## TaSc2Ru3 (P4/mmm)
PET-MAD-S 1.6 (machine-learned potential) results
polycrystalline shear modulus in the Voigt-Reuss-Hill approximation: 91.08 GPa
modulus of elasticity (Hill average): 227.1 GPa
elastic stiffness constant C11: 343.4 GPa
elastic stiffness constant C12: 70.44 GPa
elastic stiffness constant C13: 52.41 GPa
elastic stiffness constant C33: 310.8 GPa

## Ba2CuO2F (R-3m)
r2SCAN meta-GGA results
polycrystalline shear modulus in the Voigt-Reuss-Hill approximation: 13.37 GPa
modulus of elasticity (Hill average): 36.77 GPa
elastic stiffness constant C11: 83.55 GPa
elastic stiffness constant C12: 53.66 GPa
elastic stiffness constant C13: 40.07 GPa